DFT results

According to r2SCAN+rVV10, the reaction N-H* + Hf(NMe2)4 → N-Hf(NMe2)3* + HNMe2 (Hf(NMe2)4 = tetrakis(dimethylamido)hafnium) at a full inhibitor layer of (dimethylamino)trimethylsilane (bound by SiMe3(NMe2) + H* → SiC3H9* + C2H7N; 2.0 per nm²), less one molecule per cell, on β-Si3N4(0001) with 6.0 OH and 6.0 NH per nm² (1.50 nm² cell) (remark: an unconfirmed saddle; other bonds change too; the slab has a lower form) has a reacting H-N distance at the transition state (shorter of two) of 1.30 Å, a reacting H-N distance at the transition state (longer of two) of 1.39 Å, a reacting Hf-N distance at the transition state (shorter of two) of 2.23 Å and a reacting Hf-N distance at the transition state (longer of two) of 3.83 Å.
According to r2SCAN+rVV10, the reaction O-H* + Hf(NMe2)4 → O-Hf(NMe2)3* + HNMe2 (Hf(NMe2)4 = tetrakis(dimethylamido)hafnium) at a full inhibitor layer of pivalic acid (bound by tBuCOOH + OH* → C5H9O2* + H2O; 3.3 per nm²) on a-HfO2 with an OH site density of 6.7 sites/nm² (slab cell with a surface area of 1.19 nm²) (remark: a surface atom is drawn up, over an unknown barrier; an unconfirmed saddle; one patch of a glass that a learned potential made) has a reacting H-N distance at the transition state of 1.50 Å, a reacting Hf-O distance at the transition state of 2.33 Å, a reacting O-H distance at the transition state of 1.09 Å and a reacting Hf-N distance at the transition state of 2.23 Å.